Simulation summary

According to ωB97M-V//r2SCAN+rVV10, the etch step *GaF + *N + HF(g) + HF(g) → *GaF-F + *N-H + HF(g), where F is shared with Ga (HF splitting its H-F bond over GaF and N, with a second HF as the proton's relay) on GaN(0001) with 75 % F coverage relative to top-layer Ga (at one NGa₄ unit with initial-state N–Ga distances of 1.95, 1.97, 1.98 and 1.99 Å, lateral cell area 1.05 nm²) (remark: not checked against measurements; other bonds change too; the polar slab has an unscreened field) has a reaction energy (from the separated reactants to the separated products) of -0.83 eV. At the rev-vdW-DF2 level, the reaction CH4* → CH3* + H* on Si-terminated tetragonal WSi2(112) precovered with 4.8 CH3 per nm² (1.24 nm² cell) (remark: not checked against measurements) shows a reaction energy (each species adsorbed separately) of 0.67 eV. At the PBE0-D3(BJ) on r2SCAN+rVV10 geometries level, the reaction Ge-Ge + H2 → Ge-H + H-Ge of one molecule with one Ge-Ge bond in GeSe in the amorphous state (at one 2.52 Å bond picked as typical, with the attacked Ge bonded to 4 Ge, and the leaving Ge to 2 Se and 2 Ge at angles of 85°, 114° and 120° to the bond) (remark: the same calculation in r2SCAN+rVV10 missed its lab check on reaction energies; a learned potential made the glass; other bonds change too) shows a reaction energy (from the free gas and the empty glass, negative if favourable) of 0.73 eV. At the r2SCAN+rVV10 level, the reaction H2(g) + CH3* → H* + CH4(g) (exchange with a surface group; the molecule's H atom bonds to the surface group's C atom, and the rest of the molecule stays on the surface) at a surface Ga atom at the trench's edge on otherwise clean GaAs(001) with the β2(2×4) reconstruction (co-adsorbed H on an adjacent As, slab supercell with 2.55 nm² surface area per side) (remark: not checked against measurements) shows a reaction energy (from the separated reactants to the separated products) of 0.21 eV, a reaction energy (from the separated reactants to the separated products, at the best site found) of -0.27 eV and a reaction energy (from the separated reactants to the adsorbed products, before desorption) of -0.03 eV. According to RPBE//rev-vdW-DF2, the ligand-elimination step PtF* + H* → Pt* + HF* on Pt(111) (remark: this method puts whole depositions too far uphill) has a reaction energy (each species adsorbed separately) of 0.33 eV. At the r2SCAN+rVV10 level, the reaction C5H5* → C5H4* + H* (ligand's decomposition on a metal; following CpH → C5H5* + H) on clean Ta(110) (surface cell area 1.23 nm²) (remark: not checked against measurements) shows a reaction energy of -0.62 eV and a reaction energy (to the product, at the best site found) of -0.91 eV. At the rev-vdW-DF2//r2SCAN+rVV10 level, the etch step (*Ge)2GeF2 → the surface without it + GeF2(g) (GeF2 leaving; once the site has reacted with 1 HF) on (111)-oriented germanium in which every top surface atom carries one H atom (1.25 nm² supercell) (remark: r2SCAN+rVV10 missed its lab check on desorption) shows a reaction energy (to the separated products) of 1.44 eV. According to rev-vdW-DF2, the reaction Ru(Me-amd)2(CO)2* → Ru(Me-amd)(CO)2* + Me-amd* on Ru/Si-terminated CsCl-type RuSi(110) (Me-amd: N,N'-dimethylacetamidinate) (remark: this method puts whole depositions too far uphill) has a reaction energy (each species adsorbed separately) of -2.64 eV.